B2GP-PLYP-D3(BJ)//ωB97X-D3(BJ) gives the gas-phase ion-pair formation e⁻ + tBuCOOH → (CH3)3CCO2⁺ (as loosely held pieces) + H⁻ + e⁻ (parent molecule: pivalic acid) (remark: not checked against measurements) a 0 K thermochemical limit for the reaction of 9.58 eV.